Simulation summary

an O vacancy near the interface of amorphous Al2O3 on amorphous In3GaZn2O8 (1.7 Å into the amorphous In3GaZn2O8 from interface 2, total charge +2, reaction: H in the O vacancy + H on a nearby anion → the vacancy + H2) was studied in DFT-HSE06 (remark: one path at one site in one model; may include a change elsewhere in the stack; not checked against measurements), where its forward barrier equals 1.41 eV.

Within DFT-PBEsol, H at the (112̄1)[11̄00] symmetric tilt boundary in hexagonal close-packed Ru (solute coverage 1.19 atoms/nm²) (remark: the same calculation in r2SCAN missed its lab check; the solute's site lies off the boundary plane) is found to have a segregation energy from its most stable site in bulk Ru (negative if bound) (most stable site) of 0.01 eV.